Simulation summary

compound  symmetry  system  method  remark  F adsorption energy (r2SCAN) [eV]
Fe2Co3Ga intermetallic  No. 164  (10-14) surface plane  r²SCAN  -  -1.253
TaFe2B2 (tantalum iron boride)  No. 26  (102) surface plane, slab: large  r²SCAN  -  -1.808
Zr2Nb3Re intermetallic  No. 166  -  r²SCAN  -  -2.937
ScTa4C4 (scandium tantalum carbide)  No. 87  -  r²SCAN  −2.17 eV on another face  -1.704
Zr2TiAl3 intermetallic  No. 123  (103) surface plane, slab: large  r²SCAN  -  -2.642
Zr2Ir  Pnma  (001) surface, slab: large  r²SCAN  -  -2.972
GaZr6N4  P63/mmc  (0001) surface, slab: large  r²SCAN  -  -3.153
ZrNb2Tc intermetallic  No. 71  (112) surface plane  r²SCAN  -  -2.356
HfNb3C4 (hafnium niobium carbide)  No. 12  slab: large  r²SCAN  -  -1.626
NiCu4Al5 intermetallic  No. 12  -  r²SCAN  −1.87 eV and −1.80 eV on other faces  -2.088
Cu6Sn5 intermetallic  No. 15  (112) surface plane  r²SCAN  -  -0.441
MgZr5N6 (magnesium zirconium nitride)  No. 12  -  r²SCAN  -  -2.556